Task: estimate the DFT-HSE06 result for neutral V_Co in AgCoBa₂N (P4/mmm, tetragonal) (simulation box of 30 atoms) (remark: doubtful).
Answer: net spin moment of the cell 4.286 μB and largest spin moment on one atom 1.715 μB

Task: estimate the DFT-PBEsol result for Cl_O (site 2 of 4) in monazite LaPO₄ (1 out of 16) (remark: doubtful: it relaxed to a cell whose proportions differ from the given one's by over 8%).
Answer: net spin moment of the cell 1 μB and largest spin moment on one atom 0.179 μB

Task: estimate the DFT-HSE06 result for Cl substituting for S (6-fold site) in RaCrS2 (P4/nmm) (1 in 16).
Answer: net spin moment of the cell 33 μB and largest spin moment on one atom 3.765 μB

Q: What does TM give for Sr_Y (site 2 of 2) in YPS (Pnma, orthorhombic) (1 out of 16) (remark: doubtful)?
A: The net spin moment of the cell is 0.002 μB and the largest spin moment on one atom is 0.000 μB.

Q: What does SCAN+rVV10 give for Ga substituting for Zr (4-fold site) in Zr3GeO8 (I-42m) (1 in 12)?
A: The net spin moment of the cell is 0.999 μB and the largest spin moment on one atom is 0.092 μB.

Q: What does DFT (LDA) give for N_O (next to 2 Li and 1 Ta) in TaLiO₃ (Cmcm, orthorhombic) (1 out of 18)?
A: The net spin moment of the cell is 1 μB and the largest spin moment on one atom is 0.740 μB.

Q: What does DFT-r2SCAN give for MnMg₁₁B₄N₁₂ (Amm2, orthorhombic) (well-separated dopants)?
A: The net spin moment of the cell is 10 μB and the largest spin moment on one atom is 3.950 μB.

Q: What does DFT-PBEsol give for neutral Mnᵢ in Mn₃Cs₂Se₄ (Ibam, orthorhombic) (simulation box of 36 atoms) (remark: not the ground state; doubtful: it relaxed to a cell whose proportions differ from the given one's by over 8%)?
A: The net spin moment of the cell is 63 μB and the largest spin moment on one atom is 4.318 μB.

Q: What does DFT-PBEsol give for Pd_V (site 3 of 3) in V₃BaO₈ (P2₁/m, monoclinic) (1 out of 12) (remark: doubtful: the cell isn't fully relaxed)?
A: The net spin moment of the cell is 3 μB and the largest spin moment on one atom is 0.462 μB.

Task: estimate the r2SCAN+rVV10 result for neutral Li_Ta in AlCoTaLi (F-43m, cubic) (simulation box of 32 atoms).
Answer: net spin moment of the cell 3.995 μB and largest spin moment on one atom 0.474 μB

Task: estimate the AM05 result for W_Ta in TaLiNa₂S₄ (P-42m, tetragonal) (1 out of 4).
Answer: net spin moment of the cell 1 μB and largest spin moment on one atom 0.586 μB

Q: What does DFT-PBEsol give for As_S (site 2 of 2) in Na₃BS₃ (C2/c, monoclinic) (1 out of 12)?
A: The net spin moment of the cell is 1 μB and the largest spin moment on one atom is 0.226 μB.

Q: What does DFT (LDA) give for N_O in RhKO₂ (R-3m, rhombohedral) (25% N-doped) (remark: doubtful)?
A: The net spin moment of the cell is 0.265 μB and the largest spin moment on one atom is 0.134 μB.

Q: What does LDA+U give for a neutral Cr vacancy in CrGe2F6 (P-1) (36-atom cell)?
A: The net spin moment of the cell is 10 μB and the largest spin moment on one atom is 3.807 μB.

Task: estimate the rSCAN result for neutral Srᵢ in LaSrNaBr₆ (P3, trigonal) (simulation box of 27 atoms).
Answer: net spin moment of the cell 0.000 μB and largest spin moment on one atom 0.121 μB

Q: What does DFT-HSE06 give for Zr_Ta in TaBiBa₂O₆ (R-3, rhombohedral) (1 out of 4) (remark: doubtful)?
A: The net spin moment of the cell is 0.250 μB and the largest spin moment on one atom is 0.023 μB.

Q: What does r2SCAN+rVV10 give for Co_Si (next to 1 Ge, 2 Si and 1 Sn) in ordered Si₀.₅Ge₀.₃₇₅Sn₀.₁₂₅ (Cmm2, orthorhombic) (1 out of 16)?
A: The net spin moment of the cell is 1 μB and the largest spin moment on one atom is 1.080 μB.

Q: What does DFT-r2SCAN give for C substituting for O in zircon-type ScVO4 (I41/amd) (1 in 24)?
A: The net spin moment of the cell is 2.001 μB and the largest spin moment on one atom is 0.690 μB.

Q: What does SCAN give for Te substituting for Al in zinc-blende AlP (F-43m) (6.25% Te) (remark: doubtful: the moment doesn't fit the electron count, so bands are partly filled on this k-mesh)?
A: The net spin moment of the cell is 0.538 μB and the largest spin moment on one atom is 0.092 μB.

Q: What does DFT-HSE06 give for neutral Sbᵢ in AlIn₇As₃Sb₅ (P3m1, trigonal) (simulation box of 48 atoms) (remark: doubtful)?
A: The net spin moment of the cell is 0.015 μB and the largest spin moment on one atom is 0.007 μB.

Q: What does r2SCAN-L give for Te_Cl (4-fold site) in KCl₃ (P-1, triclinic) (1 out of 24)?
A: The net spin moment of the cell is 1.004 μB and the largest spin moment on one atom is 0.425 μB.

Task: estimate the DFT (LDA) result for Te_I in Tl₆SI₄ (P4/mnc, tetragonal) (1 out of 16) (remark: doubtful).
Answer: net spin moment of the cell 0.373 μB and largest spin moment on one atom 0.176 μB

Task: estimate the MGGAC result for neutral V_Li in ordered Cs₁.₅Li₁.₅As (R-3m, rhombohedral) (simulation box of 32 atoms).
Answer: net spin moment of the cell 1 μB and largest spin moment on one atom 0.201 μB

Task: estimate the HISS result for Cu-site vanadium in CuO (P4₂/mmc, tetragonal) (1 out of 16).
Answer: net spin moment of the cell 2 μB and largest spin moment on one atom 1.960 μB